## TiSi2(111) surface reaction SiH3N(CH3)2* → SiH2N(CH3)2* + H* (C54 structure, Si-terminated slab, 8.8 at./nm² of preadsorbed Br), supercell area of 1.36 nm²
RPBE//rev-vdW-DF2 results
remark: the layer has a lower arrangement that the search missed; the surface itself rearranges; the search may have missed a lower arrangement of the layer; may include a further rebuilding of the surface; the layer is metastable; it binds differently on the clean surface
TS energy shift, covered minus clean surface, gas-referenced: 2.01 eV